crystal, space group, case, functional, remark, result
GeN8Si4Ti, F-43m, -, GFN1-xTB (tight binding), doubtful, directionally averaged hole effective mass (harmonic mean) 1.363 mₑ
Cd4Mg2SeTe5, Pmm2, -, GLLB-SC, -, directionally averaged hole effective mass (harmonic mean) 0.325 mₑ
GeHf2O8Zr, Cm, -, DFT (PBEsol), doubtful, directionally averaged hole effective mass (harmonic mean) 5.021 mₑ
Ga4SSe2Te, R3m, -, DFT (r2SCAN), -, directionally averaged hole effective mass (harmonic mean) 0.280 mₑ
IrSbTe, Pca21, -, SCAN, doubtful, directionally averaged hole effective mass (harmonic mean) 0.264 mₑ
O3W, Pm-3m, -4.5% uniaxial strain along [001], DFT (PBE), doubtful, directionally averaged hole effective mass (harmonic mean) 1.752 mₑ
Cd7Se8Zn, P3m1, +2.4% shear strain between [11-20] and [0001], DFT (r2SCAN), -, directionally averaged hole effective mass (harmonic mean) 0.283 mₑ; ΔE vs. the undeformed cell 0.688 meV per atom; shearing stress (τ) 0.321 GPa
Mg3PbS4, R3m, -, DFT (PBE), doubtful, directionally averaged hole effective mass (harmonic mean) 2.064 mₑ
Cd4ZnTe5, R3m, -, DFT (PBEsol), -, directionally averaged hole effective mass (harmonic mean) 0.147 mₑ; shear modulus (VRH average) 15.87 GPa; aggregate Young's modulus Y (VRH) 42.48 GPa; elastic stiffness constant C11 67.77 GPa; elastic stiffness constant C12 32.46 GPa
Br4Cl2Li2Sn, I4/mmm, -, AM05, doubtful, directionally averaged hole effective mass (harmonic mean) 1.240 mₑ
CdMg2O6Zn3, P3m1, -, DFT (PBE), -, directionally averaged hole effective mass (harmonic mean) 0.768 mₑ
cubic perovskite CdCsF3, Pm-3m, +1% biaxial strain in the (001) plane, DFT (r2SCAN), doubtful, directionally averaged hole effective mass (harmonic mean) 1.012 mₑ
ScVCl8, P2, on the lattice of ScNbCl8, PBE+D3(BJ), doubtful, directionally averaged hole effective mass (harmonic mean) 2.259 mₑ
Li2ZrF6, P-31m, -, DFT (PBE), doubtful, directionally averaged hole effective mass (harmonic mean) 2.301 mₑ
GeSi3O8, Immm, -, AM05, -, directionally averaged hole effective mass (harmonic mean) 1.293 mₑ
AlAs2Ga2P, C2, +2.25% biaxial strain in the (001) plane, DFT (PBEsol), -, directionally averaged hole effective mass (harmonic mean) 0.147 mₑ; ΔE vs. the undeformed cell 7.637 meV per atom; direction-averaged in-plane stress σip (positive for tension) 2.492 GPa